Os diffusion via vacancies in titanium trialuminide (space group I4/mmm) (starting from Os on Al's site and a vacancy of Al, whose lowest pair has Os moved to Ti's site, rich limits set by the pure elements or spontaneous vacancies, ignoring other compounds) was studied in optB86b-vdW on r2SCAN geometries (remark: the same calculation in r2SCAN missed its lab check; diffusion in real samples may be far faster), where its Ti-rich activation energy for diffusion via equilibrium vacancies equals 2.76 eV and its Al-rich activation energy for diffusion via equilibrium vacancies equals 3.30 eV. Be migration by the vacancy mechanism in RuTi (space group Pm-3m) (on Ti's site, paired with a vacancy of Ti, rich limits set by the pure elements or spontaneous vacancies, ignoring other compounds) was studied in r2SCAN (remark: this method missed its lab check; may not be converged with the cell's size; an upper bound; diffusion in real samples may be far faster), where its Ru-rich activation energy for diffusion via equilibrium vacancies equals 5.18 eV and its Ti-rich activation energy for diffusion via equilibrium vacancies equals 6.87 eV. Ge migration by the vacancy mechanism in WSi2 (space group I4/mmm) (on Si's site, paired with a vacancy of Si, rich limits set by the pure elements or spontaneous vacancies, ignoring other compounds) was studied in optB86b-vdW on r2SCAN geometries (remark: the same calculation in r2SCAN missed its lab check; may not be converged with the cell's size; diffusion in real samples may be far faster), where its W-rich activation energy for diffusion via equilibrium vacancies equals 2.02 eV and its Si-rich activation energy for diffusion via equilibrium vacancies equals 2.48 eV. Within r2SCAN, Mo diffusion via vacancies in Al3 Ru2 (space group I4/mmm) (on Al's site, paired with a vacancy of Al, rich limits set by the pure elements or spontaneous vacancies, ignoring other compounds) (remark: this method missed its lab check; diffusion in real samples may be far faster) is found to have a Ru-rich activation energy for diffusion via equilibrium vacancies of 2.95 eV and an Al-rich activation energy for diffusion via equilibrium vacancies of 4.23 eV. Diffusion of the Sc_Ti-V_Ti complex in C1 N1 Ti2 (space group I41/amd) (an ordered alloy) was studied in r2SCAN (remark: this method missed its lab check; diffusion in real samples may be far faster), where its Q with thermal equilibrium vacancies (relative to bulk Ti) equals 10.17 eV. Hf migration by the vacancy mechanism in Ni3Si (space group Pm-3m) (starting from Hf on Ni's site and a vacancy of Ni, whose lowest pair has Hf moved to Si's site, rich limits set by the pure elements or spontaneous vacancies, ignoring other compounds) was studied in optB86b-vdW on r2SCAN geometries (remark: the same calculation in r2SCAN missed its lab check; an upper bound; diffusion in real samples may be far faster), where its Ni-rich activation energy for diffusion via equilibrium vacancies equals 2.17 eV and its Si-rich activation energy for diffusion via equilibrium vacancies equals 1.57 eV. Within PBEsol on r2SCAN geometries, vanadium diffusion via vacancies in titanium monosilicide (space group Pnma) (on Ti's site, paired with a vacancy of Ti, axes b < c < a, rich limits set by the pure elements or spontaneous vacancies, ignoring other compounds) (remark: the same calculation in r2SCAN missed its lab check; diffusion in real samples may be far faster) is found to have a Ti-rich activation energy for diffusion via equilibrium vacancies of 6.78 eV and a Si-rich activation energy for diffusion via equilibrium vacancies of 5.07 eV. Ta diffusion via vacancies in niobium disilicide (space group P6222) (on Nb's site, paired with a vacancy of Nb, rich limits set by the pure elements or spontaneous vacancies, ignoring other compounds) was studied in optB86b-vdW on r2SCAN geometries (remark: the same calculation in r2SCAN missed its lab check; an upper bound; diffusion in real samples may be far faster), where its Nb-rich activation energy for diffusion via equilibrium vacancies equals 8.49 eV and its Si-rich activation energy for diffusion via equilibrium vacancies equals 6.89 eV.